Computed values

Compound & System & Functional & Remark & Result \\
\hline
CH₃CHC(O)CHCCC + O → CH₂CHC(O)CHCCC + OH reaction with all species adsorbed on Ir(211) & - & harmonic transition-state theory on optB88-vdW//rev-vdW-DF2 & the same calculation in rev-vdW-DF2 missed its lab check on barriers & log10 of the forward reaction rate per site in s⁻¹ at unit coverages and 200 °C -7.0; log10 of the forward reaction rate per site in s⁻¹ at unit coverages and 300 °C -3.6; log10 of the forward reaction rate per site in s⁻¹ at unit coverages and 400 °C -1.1; log10 of the site-normalized backward rate constant in s⁻¹ at unit coverages, 300 °C -4.7 \\
Cl dissociation step SiCl₃OC(CH₃)(CHC(CH₃)(O))(ad) → SiCl₂OC(CH₃)(CHC(CH₃)(O))(ad) + Cl(ad) on the Si-terminated PtSi(011) slab (bulk cell with b < a < c) & - & harmonic transition-state theory on RPBE//rev-vdW-DF2 & a lower, chelated state may have been missed & log10(k1/s⁻¹), forward step, T = 200 °C 0.1; log10(k1/s⁻¹), forward step, T = 300 °C 2.2; log10(k1/s⁻¹), forward step, T = 400 °C 3.7 \\
surface step cyclo[CH(SiI₃)CHCHCHCH]* → cyclo[CH(SiI₂)CHCHCHCH]* + I* on the Ru/Si-terminated CsCl-type RuSi(110) surface & - & harmonic transition-state theory on rev-vdW-DF2 & this method missed its lab check on barriers & log10(k1/s⁻¹), forward step, T = 200 °C 11.8; log10(k1/s⁻¹), forward step, T = 300 °C 12.0; log10(k1/s⁻¹), forward step, T = 400 °C 12.1; log10 of the site-normalized backward rate constant in s⁻¹ at unit coverages, 300 °C -5.9; log10 of the reaction probability per incident gas molecule at 300 °C 0.0 \\
the reaction SiCl* + H* → HCl* + Si* on Si-terminated hexagonal MoSi2(10-11) & - & harmonic transition-state theory on rev-vdW-DF2 & this method missed its lab check on barriers & log10 of the forward reaction rate per site in s⁻¹ at unit coverages and 200 °C -5.2; log10 of the forward reaction rate per site in s⁻¹ at unit coverages and 300 °C -2.0; log10 of the forward reaction rate per site in s⁻¹ at unit coverages and 400 °C 0.3; log10 of the site-normalized backward rate constant in s⁻¹ at unit coverages, 300 °C 8.1 \\
surface reaction CH₂NC_ads → CH₂_ads + CN_ads at the Co/Si-terminated (100) surface of CoSi & - & harmonic transition-state theory on optB88-vdW//rev-vdW-DF2 & the same calculation in rev-vdW-DF2 missed its lab check on barriers & log10(k1/s⁻¹), forward step, T = 200 °C 3.3; log10(k1/s⁻¹), forward step, T = 300 °C 5.1; log10(k1/s⁻¹), forward step, T = 400 °C 6.3; log10 of the site-normalized backward rate constant in s⁻¹ at unit coverages, 300 °C 4.4 \\
reaction C2H2* → 2 CH* on Al-terminated θ-CuAl2(001) & - & harmonic transition-state theory on r2SCAN+rVV10//rev-vdW-DF2 & the same calculation in rev-vdW-DF2 missed its lab check on barriers; the surface itself rearranges & log10(k1/s⁻¹), forward step, T = 200 °C -0.2; log10(k1/s⁻¹), forward step, T = 300 °C 2.1; log10(k1/s⁻¹), forward step, T = 400 °C 3.7; log10 of the site-normalized backward rate constant in s⁻¹ at unit coverages, 300 °C -5.4; log10 of the reaction probability per incident gas molecule at 300 °C 0.0 \\
reaction Co(CH3C(O)CHC(CH2)O)(acac)* → Co(acac)* + CH3C(O)CHC(CH2)O* on Si-terminated CoSi2(111) & acac: acetylacetonate & harmonic transition-state theory on rev-vdW-DF2 & this method missed its lab check on barriers; the barrier may be too low, as DFT didn't follow the whole path; the barrier may be far too high, as the path may not begin at the reactant's lowest pose & log10(k1/s⁻¹), forward step, T = 200 °C 9.5; log10(k1/s⁻¹), forward step, T = 300 °C 10.1; log10(k1/s⁻¹), forward step, T = 400 °C 10.5; log10 of the site-normalized backward rate constant in s⁻¹ at unit coverages, 300 °C 4.0 \\
the reaction IrH(PF3)2* → IrH(PF3)* + PF3* on Si-terminated IrSi(011) (axes b < a < c) & - & harmonic transition-state theory on RPBE//rev-vdW-DF2 & - & log10(k1/s⁻¹), forward step, T = 200 °C -1.5; log10(k1/s⁻¹), forward step, T = 300 °C 1.2; log10(k1/s⁻¹), forward step, T = 400 °C 3.1; log10 of the site-normalized backward rate constant in s⁻¹ at unit coverages, 300 °C 3.5 \\
P2* → 2 P* on Ni/Si-terminated NiSi(111) & - & harmonic transition-state theory on RPBE//rev-vdW-DF2 & - & log10(k1/s⁻¹), forward step, T = 200 °C 6.6; log10(k1/s⁻¹), forward step, T = 300 °C 7.7; log10(k1/s⁻¹), forward step, T = 400 °C 8.4; log10 of the site-normalized backward rate constant in s⁻¹ at unit coverages, 300 °C 2.4 \\
reaction Ta(CH3C(CH2)(CH3)N)(N(CH3)2)3* → Ta(N(CH3)2)3* + CH3C(CH2)(CH3)N* on Al-terminated Al3Ta(110) & - & harmonic transition-state theory on rev-vdW-DF2 & this method missed its lab check on barriers & log10(k1/s⁻¹), forward step, T = 200 °C -9.4; log10(k1/s⁻¹), forward step, T = 300 °C -5.4; log10(k1/s⁻¹), forward step, T = 400 °C -2.6; log10 of the site-normalized backward rate constant in s⁻¹ at unit coverages, 300 °C -1.8 \\
CH₃C(CH₂)CH₂* → CH₃C(CH)CH₂* + H* on Al/Ni-terminated NiAl(110) & - & harmonic transition-state theory on rev-vdW-DF2 & this method missed its lab check on barriers & log10(k1/s⁻¹), forward step, T = 200 °C 5.4; log10(k1/s⁻¹), forward step, T = 300 °C 6.6; log10(k1/s⁻¹), forward step, T = 400 °C 7.4; log10 of the site-normalized backward rate constant in s⁻¹ at unit coverages, 300 °C 6.9 \\
reaction ScI* → Sc* + I* on Al/Sc-terminated Al3Sc(111) precovered with 13.8 Al per nm² & 1.16 nm² cell & harmonic transition-state theory on optB88-vdW//rev-vdW-DF2 & the same calculation in rev-vdW-DF2 missed its lab check on clean surfaces' barriers; the saddle has no imaginary mode on a rigid slab & log10(k1/s⁻¹), forward step, T = 200 °C 0.2; log10(k1/s⁻¹), forward step, T = 300 °C 2.3; log10(k1/s⁻¹), forward step, T = 400 °C 3.8; log10 of the site-normalized backward rate constant in s⁻¹ at unit coverages, 300 °C 11.9 \\
elementary step C₂H₄_ad → 2 CH₂_ad on Al-terminated Al₃Ti(110) & - & harmonic transition-state theory on rev-vdW-DF2 & this method missed its lab check on barriers & log10(k1/s⁻¹), forward step, T = 200 °C 0.7; log10(k1/s⁻¹), forward step, T = 300 °C 3.0; log10(k1/s⁻¹), forward step, T = 400 °C 4.6; log10 of the site-normalized backward rate constant in s⁻¹ at unit coverages, 300 °C -0.6; log10 of the reaction probability per incident gas molecule at 300 °C -9.8 \\
MoOF₄ + Zn → MoOF₃ + ZnF reaction with all species adsorbed on Mo(110) & - & harmonic transition-state theory on optB88-vdW//rev-vdW-DF2 & the same calculation in rev-vdW-DF2 missed its lab check on barriers; only an estimate, as no saddle converged; further bonds break past the saddle & log10 of the forward reaction rate per site in s⁻¹ at unit coverages and 200 °C 9.1; log10 of the forward reaction rate per site in s⁻¹ at unit coverages and 300 °C 10.0; log10 of the forward reaction rate per site in s⁻¹ at unit coverages and 400 °C 10.6; log10 of the site-normalized backward rate constant in s⁻¹ at unit coverages, 300 °C 6.6 \\
scission of surface-bound CHCHC into surface-bound CHC and CH on Ru(10-15) & - & harmonic transition-state theory on r2SCAN+rVV10//rev-vdW-DF2 & the same calculation in rev-vdW-DF2 missed its lab check on barriers & log10(k1/s⁻¹), forward step, T = 200 °C -0.6; log10(k1/s⁻¹), forward step, T = 300 °C 1.8; log10(k1/s⁻¹), forward step, T = 400 °C 3.5; log10 of the site-normalized backward rate constant in s⁻¹ at unit coverages, 300 °C -3.4 \\
the reaction Ti(CH2)(CH3)* → Ti(CH3)* + CH2* on Si-terminated C54-TiSi2(111) & - & harmonic transition-state theory on optB88-vdW//rev-vdW-DF2 & the same calculation in rev-vdW-DF2 missed its lab check on barriers & log10(k1/s⁻¹), forward step, T = 200 °C 7.9; log10(k1/s⁻¹), forward step, T = 300 °C 8.9; log10(k1/s⁻¹), forward step, T = 400 °C 9.7; log10 of the site-normalized backward rate constant in s⁻¹ at unit coverages, 300 °C 7.9 \\
decomposition of adsorbed SiClI₂ to adsorbed SiClI and adsorbed I on silicon-terminated TiSi(210) (indexed with b < c < a) & - & harmonic transition-state theory on optB88-vdW//rev-vdW-DF2 & the same calculation in rev-vdW-DF2 missed its lab check on barriers; no saddle, as the path falls straight to the products & log10(k1/s⁻¹), forward step, T = 200 °C 13.0; log10(k1/s⁻¹), forward step, T = 300 °C 13.1; log10(k1/s⁻¹), forward step, T = 400 °C 13.1; log10 of the site-normalized backward rate constant in s⁻¹ at unit coverages, 300 °C 11.9 \\
reaction Mo((CH3)3CN)2(N(CH3)2)2(NH)* + H* → Mo((CH3)3CN)2(N(CH3)2)(NH)* + HN(CH3)2* on Mo/N-terminated β-Mo2N(001) & - & harmonic transition-state theory on rev-vdW-DF2 & this method missed its lab check on barriers & log10 of the forward reaction rate per site in s⁻¹ at unit coverages and 200 °C -4.1; log10 of the forward reaction rate per site in s⁻¹ at unit coverages and 300 °C -1.0; log10 of the forward reaction rate per site in s⁻¹ at unit coverages and 400 °C 1.2 \\
loss of one H atom from adsorbed CH₂CHCH to the Rh(211) surface, leaving CHCHCH* and H* & - & harmonic transition-state theory on rev-vdW-DF2 & this method missed its lab check on barriers & log10(k1/s⁻¹), forward step, T = 200 °C 9.7; log10(k1/s⁻¹), forward step, T = 300 °C 10.3; log10(k1/s⁻¹), forward step, T = 400 °C 10.7; log10 of the site-normalized backward rate constant in s⁻¹ at unit coverages, 300 °C 6.8 \\
reaction Ti(N(CH3)2)CpN* → TiCpN* + N(CH3)2* on N/Ti-terminated TiN(100) & - & harmonic transition-state theory on rev-vdW-DF2 & this method missed its lab check on barriers & log10(k1/s⁻¹), forward step, T = 200 °C -4.8; log10(k1/s⁻¹), forward step, T = 300 °C -1.6; log10(k1/s⁻¹), forward step, T = 400 °C 0.7; log10 of the site-normalized backward rate constant in s⁻¹ at unit coverages, 300 °C 8.3 \\
surface reaction NH₃_ads + Cl_ads → NH₂_ads + HCl_ads on Al-terminated RuAl(100) & - & harmonic transition-state theory on rev-vdW-DF2 & this method missed its lab check on barriers; a lower minimum lies just before the saddle & log10 of the forward reaction rate per site in s⁻¹ at unit coverages and 200 °C -3.8; log10 of the forward reaction rate per site in s⁻¹ at unit coverages and 300 °C -1.0; log10 of the forward reaction rate per site in s⁻¹ at unit coverages and 400 °C 1.0 \\
Al(Me-amd)I* → AlI* + Me-amd* on the Al/Rh-terminated RhAl(110) surface & Me-amd: N,N'-dimethylacetamidinate & harmonic transition-state theory on RPBE//rev-vdW-DF2 & a pose with a barely broken bond is lower; DFT didn't follow the whole path & log10(k1/s⁻¹), forward step, T = 200 °C -1.4; log10(k1/s⁻¹), forward step, T = 300 °C 0.6; log10(k1/s⁻¹), forward step, T = 400 °C 2.0 \\
reaction Ni(tmeda)* → Ni(CH3N(CH3)CH2CHN(CH3)CH3)* + H* on Ni(111) & tmeda: tetramethylethylenediamine & harmonic transition-state theory on optB88-vdW//rev-vdW-DF2 & the same calculation in rev-vdW-DF2 missed its lab check on barriers; the barrier may be too low, as DFT didn't follow the whole path & log10(k1/s⁻¹), forward step, T = 200 °C -1.4; log10(k1/s⁻¹), forward step, T = 300 °C 1.3; log10(k1/s⁻¹), forward step, T = 400 °C 3.2; log10 of the site-normalized backward rate constant in s⁻¹ at unit coverages, 300 °C 3.6 \\
Hf(NH)I₂* → HfNI₂* + H* on Hf/N-terminated HfN(100) & - & harmonic transition-state theory on RPBE//rev-vdW-DF2 & the program warned about an electronic state; the barrier may be too low, as DFT didn't follow the whole path & log10(k1/s⁻¹), forward step, T = 200 °C 3.0; log10(k1/s⁻¹), forward step, T = 300 °C 4.7; log10(k1/s⁻¹), forward step, T = 400 °C 5.9; log10 of the site-normalized backward rate constant in s⁻¹ at unit coverages, 300 °C 3.4 \\
SiHI₃_ads → SiHI₂_ads + I_ads on silicon-terminated NiSi₂(111) & - & harmonic transition-state theory on RPBE//rev-vdW-DF2 & the saddle is mainly another motion than the bond's breaking; the reactant is unbound in this method, so this means little & log10(k1/s⁻¹), forward step, T = 200 °C 8.3; log10(k1/s⁻¹), forward step, T = 300 °C 9.1; log10(k1/s⁻¹), forward step, T = 400 °C 9.6 \\
the reaction SiCl2I* → SiCl2* + I* on Si-terminated NbSi2(10-12) & - & harmonic transition-state theory on optB88-vdW//rev-vdW-DF2 & the same calculation in rev-vdW-DF2 missed its lab check on barriers & log10(k1/s⁻¹), forward step, T = 200 °C 11.8; log10(k1/s⁻¹), forward step, T = 300 °C 11.9; log10(k1/s⁻¹), forward step, T = 400 °C 12.0; log10 of the site-normalized backward rate constant in s⁻¹ at unit coverages, 300 °C 8.2 \\
HCOOH + Cl → HCOO + HCl reaction with all species adsorbed on Co(0001) & - & harmonic transition-state theory on optB88-vdW//rev-vdW-DF2 & the same calculation in rev-vdW-DF2 missed its lab check on barriers & log10 of the forward reaction rate per site in s⁻¹ at unit coverages and 200 °C 5.5; log10 of the forward reaction rate per site in s⁻¹ at unit coverages and 300 °C 7.2; log10 of the forward reaction rate per site in s⁻¹ at unit coverages and 400 °C 8.3; log10 of the site-normalized backward rate constant in s⁻¹ at unit coverages, 300 °C 13.1 \\
reaction CoCp(CO)2* → CoCp(CO)* + CO* on Al/Co-terminated CoAl(110) & - & harmonic transition-state theory on rev-vdW-DF2 & this method missed its lab check on barriers; the program warned about an electronic state; it probably has a faster way to split & log10(k1/s⁻¹), forward step, T = 200 °C 11.9; log10(k1/s⁻¹), forward step, T = 300 °C 11.9; log10(k1/s⁻¹), forward step, T = 400 °C 12.0; log10 of the site-normalized backward rate constant in s⁻¹ at unit coverages, 300 °C 5.0; log10 of the reaction probability per incident gas molecule at 300 °C 0.0 \\
the reaction CH3F* → CH3* + F* on Si-terminated TaSi2(10-12) & - & harmonic transition-state theory on RPBE//rev-vdW-DF2 & - & log10(k1/s⁻¹), forward step, T = 200 °C 3.8; log10(k1/s⁻¹), forward step, T = 300 °C 5.2; log10(k1/s⁻¹), forward step, T = 400 °C 6.3; log10 of the site-normalized backward rate constant in s⁻¹ at unit coverages, 300 °C -8.9; log10 of the reaction probability per incident gas molecule at 300 °C -9.4 \\